First-principles data

| compound | space group | system | method | remark | result |
|---|---|---|---|---|---|
| diamond cubic Si | Fd-3m | Au on Si's site next to interstitial F, charge +1, spin 1/2, about Cs symmetry, nucleus: Si with 4 Si at 2.34 to 2.36 Å, 5.79 Å from the atom with the most spin | r2SCAN on HSE06 geometries | - | Voronoi spin population of the atom 0.018 electrons |
| 4H-carborundum | - | fluorine at the carbon position (FC), 4H polytype, charge 0, spin 1/2, on the quasi-cubic site of C, about Cs symmetry, nucleus: Si with 4 C at 1.87 to 1.89 Å, 3.33 Å from the atom with the most spin | PBEsol on HSE06 geometries | - | Voronoi spin population of the atom 0.019 electrons |
| β-Si3N4 | P63/m | C on N's site next to interstitial O, charge 0, spin 1/2, on the N site with 3 Si at a mean 1.74 Å, about Cs symmetry, nucleus: Si with 4 N at 1.73 to 1.74 Å, 4.81 Å from the atom with the most spin, mean of 2 alike | PBEsol on HSE06 geometries | - | Voronoi spin population of the atom 0.003 electrons |
| α-quartz SiO2 | P3221 | Al on Si's site next to C on Si's site, charge 0, spin 1/2, about C1 symmetry, nucleus: Si with 4 O at 1.60 to 1.66 Å, 1.66 Å from the atom with the most spin | DD-PBE0 on HSE06 geometries | - | Voronoi spin population of the atom -0.002 electrons |
| rutile titanium(IV) oxide | - | fluorine at the oxygen position (FO), charge 0, spin 1/2, about Cs symmetry, nucleus: Ti with 6 O at 1.91 to 2.03 Å, 3.54 Å from the atom with the most spin | PBEsol on HSE06 geometries | - | Voronoi spin population of the atom 0.030 electrons |
| zinc-blende SiGe | F-43m | vacancy of Ge next to a vacancy of Si, an ordered alloy, charge -3, spin 1/2, about C1 symmetry, nucleus: Si with 3 Ge at 2.41 to 2.51 Å, 4.28 Å from the atom with the most spin | HSE06 hybrid DFT | sensitive to the k-mesh | Voronoi spin population of the atom 0.051 electrons; s contribution to the site's PAW-sphere spin magnetisation 0.008 electrons; atomic p spin population ρ_p (PAW sphere) 0.019 electrons; N_d↑ − N_d↓ in the atom's PAW sphere -0.001 electrons |
| monoclinic HfO2 | P21/c | Mn on Hf's site, charge 0, spin 3/2, about C1 symmetry, nucleus: Hf with 7 O at 2.04 to 2.22 Å, 3.1 Å from the atom with the most spin | r2SCAN on HSE06 geometries | - | Voronoi spin population of the atom 0.003 electrons |
| c-diindium trioxide | - | iron at the indium position (FeIn), charge +2, spin 3/2, on the In site with 6 O at a mean 2.18 Å, about S6 symmetry, nucleus: In with 6 O at 2.10 to 2.33 Å, 3.33 Å from the atom with the most spin, mean of 6 alike | DD-PBE0 on HSE06 geometries | - | Voronoi spin population of the atom 0.006 electrons |
| zircon-type hafnium(IV) silicate | - | oxygen monovacancy next to nitrogen at the oxygen position (VO–NO), charge 0, spin 1/2, about Cs symmetry, nucleus: Hf with 7 O at 2.04 to 2.23 Å, 3.71 Å from the atom with the most spin | DD-PBE0 on HSE06 geometries | this charge is never the stable one | Voronoi spin population of the atom 0.112 electrons |